Simulation summary

amorphous InGaZnO4, O atom (bonded to 3 In and 1 Ga; 2.70 Å from the defect) at interstitial H (charge -1; as a hydroxyl; nearest metals Ga at 2.3 Å, Ga at 2.4 Å, Ga at 2.7 Å, Zn at 2.7 Å and Zn at 2.7 Å)
functional: r²SCAN
remark: such values missed their lab check; a learned potential made the glass; the structure isn't a minimum in HSE06; it may ionize in a larger cell; metals trap two of the electrons, and in HSE06 such forms are almost never as stable as charge +1; includes a lasting rearrangement of the glass
¹⁷O QCC (C_Q): -2.10 MHz
asymmetry ηQ of the quadrupole coupling tensor: 0.49